Computed values

gas-phase reaction SiEt → Si + Et by a collision-limit estimate on ωB97M-V//PBE0-D3(BJ) (remark: not checked against measurements) → upper bound on log10(k∞/s⁻¹) at 200 °C -13.8, upper bound on log10(k∞/s⁻¹) at 300 °C -8.5, upper bound on log10(k∞/s⁻¹) at 400 °C -4.7
InGaZnO4 in a low-density amorphous state at 5.53 g/cm³, O atom (bonded to 2 In and 1 Ga; 2.61 Å from the defect) at interstitial H (charge -1; as H on metal; nearest metals Zn at 1.8 Å, In at 1.9 Å, Zn at 2.5 Å, Ga at 2.8 Å and In at 3.1 Å) by LAK on r2SCAN geometries (remark: such values missed their lab check; a learned potential made the glass; usually not the lowest form at this charge) → ¹⁷O quadrupole coupling constant (C_Q) 3.17 MHz
BaTaSe3 (P63/mmc) by r²SCAN (remark: without dispersion, so weakly bound layers or chains may lie too far apart) → length of lattice vector a 7.239 Å, c lattice constant 5.881 Å
amorphous InZnO_x (In/Zn = 1/3), O atom (bonded to 1 In and 3 Zn; to 1 In and 4 Zn without the defect; 2.80 Å from the defect) at an O vacancy holding one H (charge +1; as H on metal; the missing O was bonded to 2 In and 2 Zn; nearest metals Zn at 1.8 Å, In at 2.2 Å, In at 2.4 Å, Zn at 2.6 Å and Zn at 3.0 Å) by r²SCAN (remark: not checked against measurements; a learned potential made the glass; without the cell's charged background, about 0.2 eV higher per unit of positive charge; with the core hole its sign may differ) → initial-state contribution to the O 1s binding energy shift from the average over O atoms in the defect-free film -0.01 eV, initial-state O 1s core-level binding energy shift relative to the same atom in the defect-free structure 0.12 eV
bare RuAl(110), S atom (bonded to O and Cl, and to Al of the surface) of intact adsorbed SOCl2, coverage 1.00 per nm² by r2SCAN+rVV10 (remark: partly dissociated, with a bond stretched by over 18%; at best metastable, as a reacted form is lower) → r(S-O) 1.54 Å, r(S-Cl) 2.42 Å, sulfur–aluminum bond distance to the surface 2.57 Å, height h above the top non-H atom of the adsorbate-free slab 2.5 Å
AuAl2 (Fm-3m), interstitial chlorine atom (Cl_i) by r2SCAN + defect scattering theory (remark: not checked against measurements; a host atom left its site as it relaxed; spin-orbit coupling would change it) → Δρ0/c in the dilute limit 14.9 μΩ cm per at.%
N/Ti-terminated TiN(100) with adsorbed CN by RPBE//rev-vdW-DF2 (remark: the same calculation in rev-vdW-DF2 missed its lab check) → formation energy E_f with respect to gaseous CH4, NH3 and H2 2.74 eV
Ni3Al (Pm-3m), bound C–vacancy pair, with the vacancy on the Ni site,, C next to 5 Ni, including the vacancy's formation, C taken from diamond, removed Ni referred to the pure element by PBEsol on rescaled r2SCAN geometries (remark: not checked against measurements; run without spin, though r2SCAN would give the crystal moments) → solution energy E_sol excluding zero-point energy 1.07 eV
Te–Pt pair (neutral atoms, isolated), lowest electronic state found, head-on collision, by centre-of-mass energy by scalar-relativistic r2SCAN (remark: not checked against measurements) → closest-approach distance at 300 eV 1.018 Å, closest-approach distance at 1000 eV 0.765 Å, closest-approach distance at 3000 eV 0.563 Å
Au (Fm-3m), freestanding (100) thin film (t = 3.1 nm), 15 atomic layers, 300 K, current along [001] by PBEsol + non-self-consistent spin-orbit coupling on rescaled r2SCAN geometries (remark: not checked against measurements) → ballistic conductance per unit width at E − EF = -0.2 eV 31.8 G₀/nm, ballistic conductance per unit width at E − EF = -0.1 eV 32.1 G₀/nm, ballistic conductance per unit width at E − EF = +0.1 eV 33.6 G₀/nm, ballistic conductance per unit width at E − EF = +0.2 eV 34.6 G₀/nm
diamond cubic Si, substitutional yttrium atom (Y_Si), charge 0, spin 1/2, about C1 symmetry, nucleus: Si with 4 Si at 2.35 to 2.36 Å, 5.33 Å from the atom with the most spin by PBEsol on HSE06 geometries (remark: sensitive to the k-mesh; the isotropic part lacks core polarization) → ²⁹Si isotropic hyperfine coupling constant -19.0 MHz, anisotropic ²⁹Si hyperfine constant b (A∥ = a + 2b) -1.68 MHz
bare Ru(0001), F atom (bonded to Hf, and to Ru of the surface; one of 3 alike) of intact adsorbed HfF4, coverage 0.99 per nm² by r2SCAN on r2SCAN+rVV10 geometries → atoms-in-molecules (AIM) charge on F in the ground state -0.72 e, F Bader charge (core-hole state, incl. hole charge) -0.03 e, Bader electrons gained by the adsorbate upon core-hole creation (overestimates the charge transfer) 0.47, range of initial-state F 1s core-level shifts among like atoms (max − min) 0.36 eV
dried amorphous SiO2, with strained, exposed Si and 1.4 free OH per nm², reaction SiHCl3 → SiHCl2* + Cl* (opening one of the surface's Si-O bonds), 1.45 nm² cell by rev-vdW-DF2//r2SCAN+rVV10 (remark: not checked against measurements; one patch of a glass that a learned potential made; the slab has a lower form) → adsorbed-product state energy with respect to the isolated reactants (with annealing of the surface) -1.28 eV
the aqueous conversion of [Ce(C6H5O2)(H2O)7]²⁺ (capped square antiprismatic, doublet, ligand bound by 1 phenolic O and 1 phenolic OH, protonated at coordinated phenolic O) to [Ce(C6H5O2)(H2O)6]²⁺ (square antiprismatic, doublet, ligand bound by 1 phenolic O and 1 phenolic OH, protonated at coordinated phenolic O), balanced by liquid water; ligand, in any protonation state: catecholate by LC-ωPBE-D3(BJ)/SMD//B3LYP-D4 with no outer waters (remark: not checked against measurements) → standard ΔG at 25 °C -10.7 kJ mol⁻¹
pair of bare Ru(0001) and, as its reference, amorphous HfO2 with 6.7 OH/nm², initial uptake of tetrakis(tert-butoxo)hafnium after the inhibitor (dimethylamino)trimethylsilane (100 Pa; a layer with a one-molecule gap in each cell wherever it stays), precursor at 10 Pa by transition-state theory on optB88-vdW//r2SCAN+rVV10 (no better than guessing on published processes) (remark: r2SCAN+rVV10 missed its lab check on sticking probabilities; first steps on ideal surfaces, not a film's selectivity; one patch of a glass that a learned potential made; this approach missed its lab check on selectivity; uptake on HfO2 is rough; uptake on Ru(0001) may be too high) → log10[uptake rate on Ru(0001) / uptake rate on HfO2] at 250 °C 9.0
aqueous cleavage of the Si-C bond of Si(OH)3-CH2Cl (a cluster model of a low-k film, as made or after a plasma) by acid hydrolysis with H3O⁺, 3 further explicit waters, etchant at 1 mol/L, an alternative to the lowest path found, associative path by PBE0-D3(BJ)/SMD//B3LYP-D4 (remark: this method missed its lab check; probably too high, as the hydronium must stay beside the bond) → ΔG‡(25 °C, largest rise from reactants or any earlier minimum) 194.0 kJ mol⁻¹